Computed values

1. Rb2Ge2Se5 (C2/c): r2SCAN+rVV10 nearest neighbours (Ge–Se) 2.26 Å, nearest neighbours (Rb–Se) 3.37 Å